We ran PBEsol on r2SCAN geometries on platinum diffusing by the vacancy mechanism in orthorhombic dinickel silicide (Ni2Si) (Pnma, no. 62) (on Ni's site, paired with a vacancy of Ni, axes b < a < c) (remark: not checked against measurements; activation energies built on it missed their lab check) and found that its diffusion barrier along [010] is 1.38 eV, its upper limit of the migration energy within the (100) plane is 1.38 eV, its upper bound on the 3D migration barrier is 1.84 eV and its maximum saddle-point energy of the dopant-moving jumps, with the lowest dopant–vacancy pair as zero is 1.10 eV.
We ran optB86b-vdW on r2SCAN geometries on iridium diffusing by the vacancy mechanism in cubic nickel disilicide (NiSi2) (Fm-3m, no. 225) (starting from Ir on Si's site and a vacancy of Si, whose lowest pair has Ir moved to Ni's site) (remark: not checked against measurements; an upper bound; activation energies built on it missed their lab check) and found that its migration barrier in all three dimensions is 1.33 eV and its maximum saddle-point energy of the dopant-moving jumps, with the lowest dopant–vacancy pair as zero is 0.63 eV.
We ran r2SCAN on vacancy-mediated sulfur diffusion on the nitrogen sublattice in theta-tantalum mononitride (P-6m2, no. 187) (path: the lowest for long-range travel within one plane) (remark: not checked against measurements) and found that its migration barrier Em is 5.03 eV.
When diffusion of the pair of substitutional Nb and a vacancy on Ni sites along the Σ3 (111)[1-10] symmetric tilt grain boundary in CsCl-type NiAl is calculated with r2SCAN (remark: not checked against measurements; the defect's lowest form includes an antisite, and might come apart; a lower path may exist), the diffusion barrier along [1-10] is 2.92 eV, the diffusion barrier along [11-2] is 2.92 eV, the lowest-direction migration energy relative to bulk is 0.17 eV and the migration barrier in the easiest direction minus the bulk's, plus the segregation energy is -1.29 eV.
When magnesium diffusing by the vacancy mechanism in cubic platinum dialuminide (PtAl2) (Fm-3m, no. 225) (on Al's site, paired with a vacancy of Al) is calculated with PBEsol on r2SCAN geometries (remark: not checked against measurements; activation energies built on it missed their lab check), the migration barrier in all three dimensions is 0.91 eV and the maximum saddle-point energy of the dopant-moving jumps, with the lowest dopant–vacancy pair as zero is 0.40 eV.
When beryllium diffusing by the vacancy mechanism in tetragonal Ru2Al3 (I4/mmm, no. 139) (on Ru's site, paired with a vacancy of Ru) is calculated with optB86b-vdW on r2SCAN geometries (remark: not checked against measurements; activation energies built on it missed their lab check), the Em in the (001) plane is 2.96 eV, the upper bound on the 3D migration barrier is 5.24 eV and the maximum saddle-point energy of the dopant-moving jumps, with the lowest dopant–vacancy pair as zero is 2.96 eV.
When platinum diffusing by the vacancy mechanism in hexagonal hafnium (Hf) (P63/mmc, no. 194) (on Hf's site, paired with a vacancy of Hf) is calculated with RPBE on r2SCAN geometries (remark: not checked against measurements), the Em in the (001) plane is 0.74 eV, the upper bound on the 3D migration barrier is 0.81 eV, the maximum saddle-point energy of the dopant-moving jumps, with the lowest dopant–vacancy pair as zero is 0.74 eV and the solute–vacancy binding enthalpy at 0 K (positive when the pair is bound) is 0.15 eV.
When migration of the calcium interstitial in rutile germanium oxide (path: the lowest for long-range travel along one line, charge +2) is calculated with PBEsol (remark: not checked against measurements), the migration barrier Em is 0.33 eV.
When migration of the iridium interstitial in hexagonal molybdenum phosphide (MoP) (P-6m2, no. 187) is calculated with PBEsol on r2SCAN geometries (remark: not checked against measurements), the migration barrier in all three dimensions is 1.94 eV and the formation energy of the highest transition state for Ir migration, referenced to bulk Ir is 7.59 eV.
We ran r2SCAN on diffusion of the O self-interstitial along the (10-14) twin boundary in corundum Al2O3 (charge 0) (remark: this method missed its lab check) and found that its diffusion barrier along [-12-10] is 1.85 eV, its diffusion barrier along [-2021] is 1.80 eV, its lowest-direction migration energy relative to bulk is 0.59 eV and its migration barrier in the easiest direction minus the bulk's, plus the segregation energy is -1.53 eV.
We ran optB86b-vdW on r2SCAN geometries on cadmium diffusing by the vacancy mechanism in hexagonal tantalum disilicide (TaSi2) (P6222, no. 180) (on Si's site, paired with a vacancy of Si) (remark: not checked against measurements; activation energies built on it missed their lab check) and found that its Em in the (001) plane is 0.93 eV, its upper bound on the 3D migration barrier is 0.94 eV and its maximum saddle-point energy of the dopant-moving jumps, with the lowest dopant–vacancy pair as zero is 0.81 eV.
We ran HSE06 on Ta migration by the interstitial mechanism in cubic BAs (F-43m) (path: the lowest for long-range travel, charge 0) (remark: not checked against measurements) and found that its migration barrier Em is 3.23 eV.